Computed values

Crystal	System	Method	Remark	Ground-state Zn partial charge from intrinsic atomic orbitals [e]
Al2O3 on InGaZn4O7 (both amorphous)	Zn atom (bonded to 6 O at 1.93 to 2.29 Å; 0.1 Å into the amorphous Al2O3 from the interface) in a stack	hybrid DFT (HSE06)	one small model of the interface	1.56
HfO2 on InGaZnO4 (both amorphous)	Zn atom (bonded to 5 O at 1.98 to 2.25 Å; 6.8 Å into the amorphous InGaZnO4 from the interface) in a stack	hybrid DFT (HSE06)	one small model of the interface	1.54
SiO2 on InGaZnO4 (both amorphous)	Zn atom (bonded to 1 H at 1.90 Å and 3 O at 1.91 to 1.99 Å; bonded to the added H; 1.1 Å into the amorphous InGaZnO4 from the interface) at an O vacancy with added H (charge +1; 0.4 Å into the amorphous SiO2 from the interface) in a stack	hybrid DFT (HSE06)	one small model of the interface	1.52
amorphous Al2O3 on amorphous InGa3Zn2O8	Zn atom (bonded to 4 O at 1.90 to 2.08 Å; 3.9 Å into the amorphous InGa3Zn2O8 from the interface) in a stack	hybrid DFT (HSE06)	one small model of the interface	1.52
amorphous HfO2 on amorphous In3GaZn2O8	Zn atom (bonded to 4 O at 1.88 to 2.03 Å; 1.3 Å into the amorphous HfO2 from the interface) in a stack	hybrid DFT (HSE06)	one small model of the interface	1.52
Al2O3 on InGaZnO4 (both amorphous)	Zn atom (bonded to 3 O at 2.04 to 2.18 Å and 1 Ga at 2.41 Å; 3.4 Å from the defect's centre; 1.8 Å into the amorphous InGaZnO4 from the interface) at C on O's site with added H (charge +3; 0.3 Å into the amorphous InGaZnO4 from the interface) in a stack	hybrid DFT (HSE06)	one small model of the interface; includes a wider rearrangement of the stack; atoms move off their sites; a lower structure may be missing	1.34
Al2O3 on In3GaZn2O8 (both amorphous)	Zn atom (bonded to 3 O at 1.94 to 2.00 Å and 1 In at 2.75 Å; 2.1 Å from the defect's centre; 1.5 Å into the amorphous In3GaZn2O8 from the interface) at an O vacancy with added 2 H (charge +2; 2.0 Å into the amorphous In3GaZn2O8 from the interface) in a stack	hybrid DFT (HSE06)	one small model of the interface; includes a wider rearrangement of the stack; the passivant doesn't stay bonded at the defect	1.45
Al2O3 (amorphous) on (11-20) ZnO	Zn atom (bonded to 4 O at 1.98 to 2.07 Å; 0.5 Å into the ZnO from the interface) in a stack	hybrid DFT (HSE06)	one small model of the interface	1.51